Simulation summary

Boltzmann equation in the hybrid HSE06, with Sn's mass set to 47.9 gives AgSnF₆ (P-1) (temperature: 300, mass of: Sn, mass: 47.9) (remark: without scattering by spins) a lattice thermal conductivity along b at 300 K by the Boltzmann equation in HSE06, with one element's mass changed of 1.32 W/(m K) and a lattice thermal conductivity along c at 300 K by the Boltzmann equation in HSE06, with one element's mass changed of 2.43 W/(m K).
Boltzmann equation in the hybrid HSE06, with Cd's mass set to 24.3 gives CuCd2(PO4)2 (P-1) (temperature: 300, mass of: Cd, mass: 24.3) (remark: without scattering by spins) a lattice thermal conductivity along b at 300 K by the Boltzmann equation in HSE06, with one element's mass changed of 6.33 W/(m K) and a lattice thermal conductivity along c at 300 K by the Boltzmann equation in HSE06, with one element's mass changed of 5.01 W/(m K).
Boltzmann equation in the hybrid HSE06, with Mn's mass set to 200.6 predicts that MnGa2S4 (I-4) (temperature: 300, mass of: Mn, mass: 200.6) (remark: without scattering by spins) has a lattice thermal conductivity along b at 300 K by the Boltzmann equation in HSE06, with one element's mass changed of 8.25 W/(m K) and a lattice thermal conductivity along c at 300 K by the Boltzmann equation in HSE06, with one element's mass changed of 7.97 W/(m K).
Boltzmann equation in the hybrid HSE06, with La's mass set to 60 gives La₂SnTe (C2/c) (temperature: 300, mass of: La, mass: 60.0) (remark: without scattering by electrons; metallic, and in good metals electrons carry most of the heat; the lattice part leaves out scattering by electrons, so may be too high) a lattice thermal conductivity along b at 300 K by the Boltzmann equation in HSE06, with one element's mass changed of 11.17 W/(m K) and a lattice thermal conductivity along c at 300 K by the Boltzmann equation in HSE06, with one element's mass changed of 11.46 W/(m K).
Boltzmann equation in the hybrid HSE06, with Cu's mass set to 200 predicts that CuNbO₃F (P-1) (temperature: 300, mass of: Cu, mass: 200.0) (remark: without scattering by spins) has a lattice thermal conductivity along b at 300 K by the Boltzmann equation in HSE06, with one element's mass changed of 4.43 W/(m K) and a lattice thermal conductivity along c at 300 K by the Boltzmann equation in HSE06, with one element's mass changed of 7.47 W/(m K).
Boltzmann equation in the hybrid HSE06, with O's mass set to 4 predicts that vanadium(II) oxide (Pmmn) (temperature: 300, grain: 20, mass of: O, mass: 4.0) (remark: without scattering by spins) has a lattice thermal conductivity along b at 300 K by the Boltzmann equation in HSE06, with one element's mass changed of 120.44 W/(m K), a lattice thermal conductivity along c at 300 K by the Boltzmann equation in HSE06, with one element's mass changed of 86.48 W/(m K) and a mean lattice thermal conductivity in grains of 20 nm at 300 K by the Boltzmann equation in HSE06, with one element's mass changed of 19.64 W/(m K).
Boltzmann equation in the hybrid HSE06, with Sn's mass set to 28 predicts that Ba₃Sn₂ (P4/mbm) (temperature: 300, mass of: Sn, mass: 28.0) (remark: without scattering by electrons; metallic, and in good metals electrons carry most of the heat; the lattice part leaves out scattering by electrons, so may be too high) has a lattice thermal conductivity along b at 300 K by the Boltzmann equation in HSE06, with one element's mass changed of 1.56 W/(m K) and a lattice thermal conductivity along c at 300 K by the Boltzmann equation in HSE06, with one element's mass changed of 1.62 W/(m K).
Boltzmann equation in the hybrid HSE06, with Nd's mass set to 60 gives Nd₂SnTe (I4₁/amd) (temperature: 300, mass of: Nd, mass: 60.0) (remark: without scattering by electrons; metallic, and in good metals electrons carry most of the heat; the lattice part leaves out scattering by electrons, so may be too high) a lattice thermal conductivity along b at 300 K by the Boltzmann equation in HSE06, with one element's mass changed of 20.92 W/(m K) and a lattice thermal conductivity along c at 300 K by the Boltzmann equation in HSE06, with one element's mass changed of 15.64 W/(m K).